Zr2Ni3 (space group Cmcm) by r²SCAN => net spin moment 0.00 μB per atom
Cu2HgGeTe3S (space group Cm) by r²SCAN+rVV10 => net spin moment 0.00 μB per atom